Formula	Symmetry	Case	Functional	Remark	Result
monoclinic HfO2	P21/c	Mg on Hf's site next to Sn on Hf's site, charge -1, spin 1/2, about C1 symmetry, nucleus: Sn with 7 O at 2.04 to 2.36 Å, part of the defect, 2.21 Å from the atom with the most spin	PBEsol on HSE06 geometries	this charge is never the stable one	atomic spin population (Voronoi partitioning) -0.005 electrons
α-cristobalite SiO$_2$(101) slab terminated by 4.9 single Si–OH groups per nm² of surface	-	etch step (*O)3Si(CH3) + OH(g) → (*O)3Si(CH2•) + H2O(g) (OH• taking H), simulation box with 1.63 nm² in-plane area	RPBE//r2SCAN+rVV10	r2SCAN+rVV10 missed its lab check on barriers; a barrierless path may exist; semilocal DFT tends to lower or remove radicals' barriers	ΔE‡ relative to the adsorbed reactants -0.01 eV; transition state energy E$_{TS}$ referenced to the free reactants -0.28 eV; reverse barrier from the adsorbed products 0.77 eV; effective barrier (largest energy rise from an earlier to a later state along the pathway, including desorption) 0.32 eV